Simulation summary

Within MACE-MPA-0 (machine-learned potential), orthorhombic Cu<sub>2</sub>Fe (Fmmm, no. 69) (+1.5% biaxial strain in the (001) plane) (remark: not the ground state) is found to have an energy relative to the unstrained cell of 2.529 meV/atom and a mean in-plane stress, positive in tension of 2.143 GPa. Within PET-OMat-S+D3(BJ) (machine-learned potential), Sn3Si3N8 (C2) (+1.5% uniaxial strain along [001], other dimensions held) is found to have an energy relative to the unstrained cell of 2.108 meV/atom and a uniaxial stress, positive in tension of 3.723 GPa. Within rVV10, rhombohedral carbonyl sulphide (R3m, no. 160) (+1% biaxial strain in the (10-10) plane) is found to have an energy relative to the unstrained cell of 0.283 meV/atom and a mean in-plane stress, positive in tension of 0.218 GPa. W (Im-3m) (-2.25% uniaxial strain along [111]) was studied in DFT-r2SCAN (remark: doubtful), where its energy relative to the unstrained cell equals 12.49 meV/atom. Within PET-OMat-S+D3(BJ) (machine-learned potential), rhombohedral elemental antimony (R-3m, no. 166) (+3% shear strain between [11-20] and [0001]) is found to have an energy relative to the unstrained cell of 2.698 meV/atom and a shear stress of 0.936 GPa. N (P-1) (-1.5% uniaxial strain along [010]) was studied in MACE-MPA-0+D3(BJ) (machine-learned potential), where its energy relative to the unstrained cell equals 0.023 meV/atom and its uniaxial stress, positive in tension equals 0.001 GPa. LiNbO3-type ZnSnO3 (R3c) (+0.75% biaxial strain in the (11-20) plane) was studied in PET-OMat-S (machine-learned potential), where its energy relative to the unstrained cell equals 1.086 meV/atom and its mean in-plane stress, positive in tension equals 1.938 GPa. Within DFT-PBEsol, orthorhombic FeMnGe (Pmmn, no. 59) (+2.4% biaxial strain in the (001) plane) is found to have an energy relative to the unstrained cell of 11.30 meV/atom and a mean in-plane stress, positive in tension of 5.907 GPa. Within DFT-PBEsol, 36H-SiC (P3m1) (+6.75% shear strain between [0001] and [11-20]) is found to have an energy relative to the unstrained cell of 23.27 meV/atom and a shear stress of 10.62 GPa. CoSn4 (P4/nbm) (-0.5% biaxial strain in the (001) plane) was studied in DFT-HSE06, where its energy relative to the unstrained cell equals 0.687 meV/atom and its mean in-plane stress, positive in tension equals -1.093 GPa. orthorhombic Au<sub>3</sub>Zr (Pmmn, no. 59) (-3% biaxial strain in the (010) plane) was studied in MACE-MPA-0 (machine-learned potential), where its energy relative to the unstrained cell equals 14.68 meV/atom and its mean in-plane stress, positive in tension equals -3.689 GPa. Within PET-MAD-S 1.6 (machine-learned potential), Cd2Hg4S3Se3 (Cm) (-0.8% biaxial strain in the (100) plane) is found to have an energy relative to the unstrained cell of 0.392 meV/atom and a mean in-plane stress, positive in tension of -0.277 GPa. monoclinic C<sub>6</sub>HF<sub>5</sub>O (Cc, no. 9) (-3% uniaxial strain along [100], other dimensions held) was studied in r²SCAN+D3(BJ)-ATM, where its energy relative to the unstrained cell equals 0.949 meV/atom and its uniaxial stress, positive in tension equals -0.968 GPa. Within PET-OMat-S+D3(BJ) (machine-learned potential), orthorhombic AuScBaTe<sub>3</sub> (Cmcm, no. 63) (-0.8% biaxial strain in the (001) plane) is found to have an energy relative to the unstrained cell of 1.158 meV/atom and a mean in-plane stress, positive in tension of -0.799 GPa. monoclinic V<sub>5</sub>NbTa<sub>8</sub> (Pm, no. 6) (-3% uniaxial strain along [100]) was studied in MACE-MPA-0 (machine-learned potential), where its energy relative to the unstrained cell equals 4.992 meV/atom and its uniaxial stress, positive in tension equals -3.224 GPa. Within PET-MAD-S 1.6+D3(BJ) (machine-learned potential), Ba3Ti2O7 (Imm2) (-3% biaxial strain in the (010) plane, other dimensions held) is found to have an energy relative to the unstrained cell of 23.97 meV/atom and a mean in-plane stress, positive in tension of -10.47 GPa.